Computed values

- cubic ZnY₂Se₄ (1 1 0) (Fd3̄m), half a plane of YSe₂ termination above YZnSe₂: r²SCAN+rVV10 surface formation energy 0.93 J/m^2
- orthorhombic RbPSe₆ (0 1 0) (Pca2₁), Se termination above Se and 2 Se: r²SCAN+rVV10 surface formation energy 0.17 J/m^2
- monoclinic ordered GeSe₀.₅S₀.₅ (0 0 1) (P2₁/m), Ge termination above S: r²SCAN+rVV10 surface formation energy 0.27 J/m^2
- AgCu3O2 (R-3m), (0001) surface, ending in O over AgCu3: r²SCAN surface formation energy 0.36 J/m^2
- hexagonal Nd₃NaGeS₇ (112̄0) (P6₃), half a plane of Na₂Ge₂S₂ termination above 2 S: r²SCAN surface formation energy 0.83 J/m^2
- cubic SrSiO₃ (2 1 0) (Pm3̄m), half a plane of SrO termination above SiO₂: r²SCAN surface formation energy 0.57 J/m^2
- Ba3MnNb2O9 (P-3m1), (01-12) surface, ending in half a plane of O over BaNbO: r²SCAN+U surface formation energy 0.91 J/m^2
- ScTa4B6 (Cmmm), (001) surface, ending in half a plane of Ta2B4 over ScTa2B2: r²SCAN surface formation energy 4.08 J/m^2